{"compound": "the reaction Ir(acac)* → Ir(CH3C(O)CHC(CH2)O)* + H* on Ir(100)", "system": "acac: acetylacetonate", "method": "r2SCAN+rVV10//rev-vdW-DF2", "remark": "this method puts whole depositions too far uphill", "reaction energy with each species adsorbed separately [eV]": -0.65}
{"compound": "reaction Rh(cyclo[CH2CH2CHCHCH2CHCHCH])(EtCp)* → Rh(EtCp)* + cyclo[CH2CH2CHCHCH2CHCHCH]* on Rh(100)", "method": "RPBE//rev-vdW-DF2", "remark": "this method puts whole depositions too far uphill; a bond is so stretched that an adsorbate may be little more than its pieces", "reaction energy with each species adsorbed separately [eV]": -0.96}
{"compound": "OH-terminated α-cristobalite SiO2(101) with 4.9 OH nm⁻² as single silanols", "system": "reaction Al-O-H* + Sn(NMe2)4 → Al-O-Sn(NMe2)3* + HNMe2 (next cycle's ligand exchange; following O-H* + AlMe3 → O-AlMe2* + CH4 and then O-AlMe2* + H2O → O-AlMe(OH)* + CH4 and then O-AlMe(OH)* + H2O → O-Al(OH)2* + CH4; the grafted Al is bonded to one O and one OH of the surface), 1.63 nm² cell", "method": "rev-vdW-DF2//r2SCAN+rVV10", "remark": "not checked against measurements; the starting surface has a lower form", "ΔE_rxn (separated reactants → separated products) [eV]": -1.17, "ΔE_rxn (separated reactants → separated products, best site found) [eV]": -1.38, "E(adsorbed products before desorption) − E(separated reactants) [eV]": -1.93, "ΔE_des (gaseous product) [eV]": 0.76}
{"compound": "the reaction CoCl2* → CoCl* + Cl* on Si-terminated CoSi2(111) precovered with 16.1 Si per nm²", "system": "1.12 nm² cell", "method": "rev-vdW-DF2", "remark": "this method puts whole depositions too far uphill; it may split as it lands", "reaction energy with each species adsorbed separately [eV]": -0.19}
{"compound": "the reaction Al(Me-amd)(CH3)* → Al(Me-amd)* + CH3* on Al/Ru-terminated RuAl(110)", "system": "Me-amd: N,N'-dimethylacetamidinate", "method": "optB88-vdW//rev-vdW-DF2", "remark": "this method puts whole depositions too far uphill", "reaction energy with each species adsorbed separately [eV]": 0.13}
{"compound": "reaction cyclo[CH2CH2CHCHCH]* → CpH* + H* on Al-terminated D023-ZrAl3(110)", "method": "rev-vdW-DF2", "remark": "not checked against measurements", "reaction energy with each species adsorbed separately [eV]": 0.27}
{"compound": "fluorine-passivated Si0.5Ge0.5(100)-2×1 surface with a single F bonded to every dimer atom", "system": "etch step (*Ge)(*Si)SiF2 + H(g) → (*Ge)SiHF2 + *Si• (H• breaking the Si-Si back bond; once the site has reacted with 1 F2), at a site with one Si that starts bonded to F at 1.59, F at 1.59, Si at 2.34 and Ge at 2.38 Å, whose 2.34 Å bond breaks, 1.22 nm² cell", "method": "rev-vdW-DF2//r2SCAN+rVV10", "remark": "not checked against measurements; one random arrangement of the alloy", "ΔE (separated reactants → product) [eV]": -1.47}
{"compound": "the reaction TaCp(NH)* → Ta(NH)* + (Cp)* on N-terminated ε-TaN(10-11)", "method": "RPBE//rev-vdW-DF2", "remark": "this method puts whole depositions too far uphill", "reaction energy with each species adsorbed separately [eV]": 1.29}
{"compound": "HCHO* dissociation to CH2* + O* on PF3/Mo(110) with 3.6 PF3 species/nm²", "system": "1.12 nm² cell", "method": "rev-vdW-DF2", "remark": "not checked against measurements", "reaction energy with each species adsorbed separately [eV]": -1.56}
{"compound": "reaction SiH* → H* + Si* on Si-terminated Mo3Si(110) precovered with 17.7 F per nm²", "system": "1.35 nm² cell", "method": "optB88-vdW//rev-vdW-DF2", "remark": "not checked against measurements; the surface itself rearranges; the layer rearranges into a higher form than its reference, and a lower one may exist; an adsorbed state may be short-lived", "reaction energy with each species adsorbed separately [eV]": 1.15}
{"compound": "vitreous WO3", "system": "reaction W-O + H2O → W-OH + H-O of one molecule with one W-O bond, at one 1.94 Å bond picked as typical, with the attacked W bonded to 6 O, and the leaving O to 2 W at an angle of 121° to the bond", "method": "rev-vdW-DF2 on r2SCAN+rVV10 geometries", "remark": "the same calculation in r2SCAN+rVV10 missed its lab check on reaction energies; a learned potential made the glass; other bonds change too; its cells are open ones, with large voids; the search is unsure in glasses with a metal", "ΔE_rxn (vs. free molecule + empty glass, negative = favourable) [eV]": 0.34}
{"compound": "dissociation of adsorbed CH3C(CH2)N into CH2C(CH2)N* and H* on Al-terminated NiAl(100)", "method": "optB88-vdW//rev-vdW-DF2", "remark": "not checked against measurements", "reaction energy with each species adsorbed separately [eV]": -1.01}
{"compound": "the reaction H2* → 2 H* on Al-terminated θ-CuAl2(001) precovered with 7.5 I per nm²", "system": "1.46 nm² cell", "method": "RPBE//rev-vdW-DF2", "remark": "not checked against measurements; the surface itself rearranges; may include a further rebuilding of the surface", "reaction energy with each species adsorbed separately [eV]": 0.40}
{"compound": "reaction CN* → C* + N* on Al/Cu-terminated η2-CuAl(001) (axes b < c < a)", "method": "optB88-vdW//rev-vdW-DF2", "remark": "not checked against measurements", "reaction energy with each species adsorbed separately [eV]": 0.85}
{"compound": "(0001)-oriented β-Si3N4 covered by NH2 and NH species at respective areal densities of 6.0 and 6.0 per nm²", "system": "etch step (*N)2SiF2 + CHF3(g) → (*N)SiF3 + *N(CHF2) (CHF3 breaking the Si-N back bond; once the site has reacted with 1 HF; the site also has a dative bond to *NH2), 1.50 nm² cell", "method": "rev-vdW-DF2//r2SCAN+rVV10", "remark": "not checked against measurements; other bonds change too", "ΔE_rxn (separated reactants → product, best site found) [eV]": -0.04}
{"compound": "N2O(ads) → NO(ads) + N(ads) on chd-precovered (1.9 nm⁻²) Ru(0001)", "system": "1.59 nm² cell, chd: 1,3-cyclohexadiene", "method": "r2SCAN+rVV10//rev-vdW-DF2", "remark": "not checked against measurements", "reaction energy with each species adsorbed separately [eV]": -1.88}
{"compound": "dissociation of adsorbed SiH2Br into SiH2* and Br* on Si-terminated Mo5Si3(110)", "method": "r2SCAN+rVV10//rev-vdW-DF2", "remark": "not checked against measurements", "reaction energy with each species adsorbed separately [eV]": -0.24}
{"compound": "β-ZrF4(100) with one ZrF4 adunit", "system": "ligand transfer F* + Zn(C2H5)2 → C2H5* + ZnF(C2H5), which hands C2H5 to the added Zr atom (originally bonded to 6 F), 1.54 nm² cell", "method": "r2SCAN+rVV10", "remark": "not checked against measurements; the product has a lower form", "ΔE_rxn (separated reactants → separated products) [eV]": 1.64, "E_des(product) [eV]": 2.44}
{"compound": "2×1-reconstructed Si(001) with unrebonded SB steps, otherwise H-terminated", "system": "reaction SiCl3* + H* → SiCl2* + HCl(g) (elimination from an adsorbed fragment; the group's Cl leaves with the other site's H) at two neighbouring atoms of a step's edge (Si-SiCl3 and Si-H), 4.73 nm² cell", "method": "rev-vdW-DF2//r2SCAN+rVV10", "remark": "not checked against measurements", "E_rxn to the isolated products, best site sampled [eV]": 2.15}
{"compound": "the reaction SiCH3* → CH3* + Si* on Ni/Si-terminated NiSi(010) (axes b < a < c)", "method": "rev-vdW-DF2", "remark": "not checked against measurements", "reaction energy with each species adsorbed separately [eV]": 0.02}
{"compound": "vitreous TeO2", "system": "reaction Te-O + NH3 → Te-NH2 + H-O of one molecule with one Te-O bond, at one 2.03 Å bond picked as typical, with the attacked Te bonded to 4 O, and the leaving O to 2 Te at an angle of 123° to the bond", "method": "r2SCAN on r2SCAN+rVV10 geometries", "remark": "the same calculation in r2SCAN+rVV10 missed its lab check on reaction energies; a learned potential made the glass; other bonds change too; the attacked bond doesn't fully break; the search may have missed a lower form", "ΔE_rxn (vs. free molecule + empty glass, negative = favourable) [eV]": 1.97}
{"compound": "otherwise clean germanium (001)-(2×1) surface", "system": "reaction GaCl2* → GaCl* + Cl* (decomposition of an adsorbed fragment; the group's Cl moves to a surface Ge atom that is two bonds from its site, and its Ga atom bonds to a surface Ge atom that is two bonds from its site) at the two atoms of one dimer (Ge-GaCl2 and Ge-Cl), 2.56 nm² cell", "method": "RPBE//r2SCAN+rVV10", "remark": "not checked against measurements", "reaction energy to the product, at the best site found [eV]": -0.17}
{"compound": "W(CH3)6* dissociation to W(CH2)(CH3)5* + H* at the (110) surface of tungsten", "method": "r2SCAN+rVV10//rev-vdW-DF2", "remark": "this method puts whole depositions too far uphill", "reaction energy with each species adsorbed separately [eV]": -3.65}
{"compound": "vitreous Al2SiO5", "system": "reaction Al-O + HCl → Al-Cl + H-O of one molecule with one Al-O bond, at one 1.92 Å bond picked for a low transition state, with the attacked Al bonded to 5 O, and the leaving O to 3 Al at angles of 124° and 127° to the bond", "method": "rev-vdW-DF2 on r2SCAN+rVV10 geometries", "remark": "the same calculation in r2SCAN+rVV10 missed its lab check on reaction energies; a learned potential made the glass; the search is unsure in glasses with a metal", "ΔE_rxn (vs. free molecule + empty glass, negative = favourable) [eV]": -0.73}